Within r2SCAN+rVV10, Sc-doped GaN in the planar-constrained layered hexagonal phase (50% cation substitution, dopants sequentially filling neighboring (0001) planes) (supercell of Ga24Sc24N48, σij = 0 for all components) is found to have a Q_Bader(Sc), mean of 1.89 e, a Q_Bader(Ga), mean of 1.65 e and a Q_Bader(N), mean of -1.77 e.
Within r2SCAN+rVV10, Pca2₁ Hf0.5Zr0.5O2 with 6.25% Sc on cation sites, compensated by vacancies on 1.56% of O sites ((001)-oriented film at +1% biaxial strain, single Hf15Zr15Sc2O63 special quasirandom structure) is found to have a Q_Bader(Sc), mean of 2.12 e, a Q_Bader(Hf), mean of 2.73 e, a Q_Bader(Zr), mean of 2.69 e and a Q_Bader(O), mean of -1.36 e.
Sc-doped tetragonal (P42/nmc) Hf0.75Zr0.25O2 with Sc on 6.25% of cation sites and compensating vacancies on 1.56% of O sites (fully relaxed, single Hf23Zr7Sc2O63 SQS) was studied in r2SCAN+rVV10, where its Q_Bader(Sc), mean equals 2.12 e, its Q_Bader(Hf), mean equals 2.74 e, its Q_Bader(Zr), mean equals 2.70 e and its Q_Bader(O), mean equals -1.37 e.
Within r2SCAN+rVV10, antipolar orthorhombic Pbca HfO2 with a scandium cation fraction of 12.5% and a compensating oxygen-vacancy concentration of 3.12% of O sites (fully relaxed, single Hf28Sc4O62 SQS) is found to have a Q_Bader(Sc), mean of 2.13 e, a Q_Bader(Hf), mean of 2.72 e and a Q_Bader(O), mean of -1.37 e.
Sc-doped tetragonal (P42/nmc) ZrO2 with Sc on 6.25% of cation sites and compensating vacancies on 1.56% of O sites (in-plane lattice fixed to the polar phase's (111) plane at -3% biaxial strain, most stable orientation of this phase, one Zr30Sc2O63 special quasirandom structure) was studied in r2SCAN+rVV10 (remark: the tetragonal cell is distorted, and is tetragonal only on average), where its Q_Bader(Sc), mean equals 2.12 e, its Q_Bader(Zr), mean equals 2.68 e and its Q_Bader(O), mean equals -1.34 e.
Within r2SCAN+rVV10, Pca2₁ Hf0.5Zr0.5O2 with 12.5% Sc on cation sites, compensated by vacancies on 3.12% of O sites ((001)-oriented film at +2% biaxial strain, single Hf14Zr14Sc4O62 special quasirandom structure) is found to have a Q_Bader(Sc), mean of 2.12 e, a Q_Bader(Hf), mean of 2.73 e, a Q_Bader(Zr), mean of 2.68 e and a Q_Bader(O), mean of -1.36 e.
P42/nmc HfO2 containing 6.25 cation% Sc, compensating O vacancies on 1.56% and further uncompensated O vacancies on 3.12% of the O sites (fully relaxed, single Hf30Sc2O61 SQS) was studied in r2SCAN+rVV10 (remark: the tetragonal cell is distorted, and is tetragonal only on average), where its Q_Bader(Sc), mean equals 1.98 e, its Q_Bader(Hf), mean equals 2.66 e and its Q_Bader(O), mean equals -1.37 e.
zincblende Al0.67Sc0.33N containing compensating cation vacancies (4.17% of cation sites) and nitrogen vacancies (4.17% of nitrogen sites) (fully relaxed, single Al30Sc16N46 SQS) was studied in r2SCAN+rVV10, where its Q_Bader(Sc), mean equals 1.87 e, its Q_Bader(Al), mean equals 2.48 e and its Q_Bader(N), mean equals -2.26 e.
Within r2SCAN+rVV10, Sc- and P-codoped o-HfO2 (Pca2₁), Sc at 9.38% and P at 9.38% of the cation sublattice (fully relaxed, single Hf26Sc3P3O64 SQS) is found to have a Q_Bader(Sc), mean of 2.13 e, a Q_Bader(Hf), mean of 2.72 e, a Q_Bader(P), mean of 3.85 e and a Q_Bader(O), mean of -1.39 e.
Within r2SCAN+rVV10, P42/nmc tetragonal ZrO2:(Sc,Cl), Sc on 3.12% of cation sites, Cl on 1.56% of anion sites (fully relaxed, single Zr31ScO63Cl SQS) is found to have a Q_Bader(Sc), mean of 2.07 e, a Q_Bader(Zr), mean of 2.69 e, a Q_Bader(O), mean of -1.35 e and a Q_Bader(Cl), mean of -0.70 e.